Calculated properties

crystal; space group; functional; remark; enthalpy of formation [eV per atom]; measured
Hf4AlC3; P63/mmc, #194; SCAN; -; -0.97; -
chalcopyrite CdSiAs2; I-42d; GGA-PBEsol; -; -0.09; formation enthalpy = -74.5 kJ/mol
LaAg4Al2; I4/mmm, #139; r2SCAN+SOC; doubtful: it includes the strain energy of another functional's geometry; -0.27; -
Cd2Hg2ZnSe5; I-4m2, #119; PET-MAD-S 1.6 (machine-learned potential); -; -0.57; -
InAl3P2Sb2; Cmm2; GGA-PBEsol; -; -0.23; -
Rh5Cu; C2/m; HSE; doubtful: it includes the strain energy of another functional's geometry; 0.06; -
Cr2B; Fddd; GGA-PBEsol; -; -0.42; -
Cu2SnS2Se; Cmc21; PET-OMat-S (machine-learned potential); -; -0.32; -
ZrTaW4; P63mc, #186; PET-OMat-S (machine-learned potential); -; -0.02; -
Nb2GaN; P63/mmc, #194; r²SCAN; doubtful: it includes the strain energy of another functional's geometry; -0.79; -
HfZrCN; I-4m2, #119; PET-OMat-S (machine-learned potential); -; -1.44; -
Y6Zn3Si2Ge; C2/m, #12; HSE; -; -0.55; -